Simulation summary

| Crystal | Space group | System | Functional | Remark | Result |
|---|---|---|---|---|---|
| Na₂SiTeO₆ | No. 146 | neutral missing Te atom, 40-atom cell | TM | - | net spin magnetic moment per cell 6 μB; maximum site-projected spin moment 0.675 μB |
| L12-ordered CoPt₃ | - | Hf incorporated on the Pt sublattice, 1 in 24 | HSEsol | doubtful | net spin magnetic moment per cell 23.53 μB |
| ordered Cd₀.₂Zn₀.₈S₀.₄Se₀.₆ | No. 44 | F incorporated on the S sublattice (next to 4 Zn), 1 in 6 | r²SCAN+D4 | - | net spin magnetic moment per cell 1 μB; maximum site-projected spin moment 0.107 μB |
| ilmenite-type MgGeO3 | R-3 | Co substituting for Mg, 1 in 8 | BLYP | - | net spin magnetic moment per cell 3 μB; maximum site-projected spin moment 2.528 μB |
| SrZrO₃ | No. 62 | Bi incorporated on the Zr sublattice, 1 in 8 | hybrid DFT (HSE06) | doubtful | net spin magnetic moment per cell 0.500 μB; maximum site-projected spin moment 0.090 μB |
| delafossite AgInO₂ | No. 166 | Au incorporated on the In sublattice, 1 in 7 | TASK | - | net spin magnetic moment per cell 2 μB; maximum site-projected spin moment 0.865 μB |
| As₂Te₃ | - | Cl incorporated on the Te sublattice (3-fold site) in a sheet, 8.33% Cl | DFT (r2SCAN) | doubtful: the moment doesn't fit the electron count, so bands are partly filled on this k-mesh | net spin magnetic moment per cell 0.778 μB; maximum site-projected spin moment 0.083 μB |
| zinc-blende AlN | - | Pd incorporated on the Al sublattice, 1 in 27 | r²SCAN+rVV10 | - | net spin magnetic moment per cell 3 μB; maximum site-projected spin moment 1.096 μB |
| rhombohedral LaGaO3 | R-3c | K substituting for La, 1 in 8 | r²SCAN+rVV10 | - | net spin magnetic moment per cell 2 μB; maximum site-projected spin moment 0.152 μB |
| ordered HfS₀.₇₅Se₁.₂₅ | No. 6 | Bi incorporated on the Se sublattice (site 2 of 5), 1 in 10 | DFT (LDA) | doubtful | net spin magnetic moment per cell 0.000 μB; maximum site-projected spin moment 0.000 μB |
| NaBi₂TaO₆ | No. 146 | neutral Ta on the Na site, 40-atom cell | DFT (LDA) | doubtful: the moment doesn't fit the electron count, so bands are partly filled on this k-mesh | net spin magnetic moment per cell 1.886 μB; maximum site-projected spin moment 0.839 μB |
| Cs₄RbCuO₂Se | No. 123 | N incorporated on the O sublattice, 1 in 8 | hybrid DFT (HSE06) | - | net spin magnetic moment per cell 1 μB; maximum site-projected spin moment 0.491 μB |
| TaMoSe3Te | - | Cr substituting for Mo (next to 3 Se and 3 Te) in a sheet, 1 in 6 | DFT (r2SCAN) | - | net spin magnetic moment per cell 0.005 μB; maximum site-projected spin moment 2.438 μB |
| SiS₂ | No. 14 | In incorporated on the Si sublattice, 12.5% In | rVV10 | - | net spin magnetic moment per cell 1 μB; maximum site-projected spin moment 0.218 μB |
| V2O5 | Cc | neutral O vacancy (site 3 of 5), 28-atom cell | r²SCAN+rVV10 | - | net spin magnetic moment per cell 2 μB; maximum site-projected spin moment 0.620 μB |
| Mg₂SiO₄ | No. 164 | Mn incorporated on the Si sublattice, 1 in 6 | DFT (r2SCAN) | - | net spin magnetic moment per cell 3 μB; maximum site-projected spin moment 2.417 μB |